First-principles data

With DFT (PBEsol), we obtain for lithium hafnium nitride (Li2HfN2) (space group No. 164) a minimum directional electron effective mass of 0.49 m_0, an effective electron mass mn* in the direction of largest mass of 2.77 m_0, a conduction-band density of states effective mass of 2.43 m_0, a splitting between the lowest and next conduction bands at the conduction band minimum of 2.68 eV, a smallest vertical gap to the next band up among states near the conduction band edge of 2.48 eV and a minimum eigenvalue of the hole effective-mass tensor of 0.40 m_0.
With a calculation of effective masses (r2SCAN on PBE0's structure, without spin-orbit coupling), we obtain for Mg5CdTe2O12 (space group No. 1) a minimum directional electron effective mass of 0.37 m_0, an effective electron mass mn* in the direction of largest mass of 0.41 m_0, a conduction-band density of states effective mass of 0.39 m_0, a splitting between the lowest and next conduction bands at the conduction band minimum of 1.99 eV, a smallest vertical gap to the next band up among states near the conduction band edge of 1.88 eV and a splitting between the spin-up and spin-down conduction band minima of 0.00 eV.
Calculations on InSn2ICl4 (space group No. 140) with DFT (r2SCAN) yield a minimum directional electron effective mass of 0.20 m_0, a conduction-band density of states effective mass of 0.93 m_0, a splitting between the lowest and next conduction bands at the conduction band minimum of 0.86 eV, a smallest vertical gap to the next band up among states near the conduction band edge of 0.82 eV, a minimum eigenvalue of the hole effective-mass tensor of 0.25 m_0 and a maximum eigenvalue of the hole effective-mass tensor of 2.34 m_0.
Calculations on calcium indium nitride (CaIn2N2) (space group No. 194) with DFT (r2SCAN) yield a minimum directional electron effective mass of 0.09 m_0, an effective electron mass mn* in the direction of largest mass of 0.18 m_0, a conduction-band density of states effective mass of 0.14 m_0, a splitting between the lowest and next conduction bands at the conduction band minimum of 1.44 eV, a smallest vertical gap to the next band up among states near the conduction band edge of 1.28 eV and a splitting between the spin-up and spin-down conduction band minima of 0.00 eV.